Computed values

compound  space group  case  theory  remark  result
a-InGaZnO4 (low density, 5.24 g/cc)  -  O atom (bonded to 2 Ga at 1.76 to 1.79 Å), non-defective cell, melt-quench realization 3  HSE06 on r2SCAN geometries  such values missed their lab check; a learned potential made the glass  ¹⁷O quadrupolar coupling constant C_Q -5.69 MHz
the reaction CNH2* → NH2* + C* on Co(0001)  -  -  harmonic transition-state theory on r2SCAN+rVV10//rev-vdW-DF2  the same calculation in rev-vdW-DF2 missed its lab check on barriers  log10 k_fwd (s⁻¹) at 200 °C -6.3; log10 k_fwd (s⁻¹) at 300 °C -3.1; log10 k_fwd (s⁻¹) at 400 °C -0.8; log10(k_rev/s⁻¹) at 300 °C, per site at unit coverages 2.0
Rh_5 on graphene  -  unreacted on the surface  r2SCAN+rVV10  this method missed its lab check  energy of the heaped or upright form less the flat-lying form -1.16 eV
AlSb  F-43m  As_Al at the (111) intrinsic stacking fault, net charge 0 e  r2SCAN (VASP)  not checked against measurements  ΔE_seg (site adjacent to the fault plane, nearest position, negative = segregation favored) -0.127 eV; change in the fault energy per 1% of sites (of the Al sites, estimated for a dilute random solution) -1.9 mJ/m²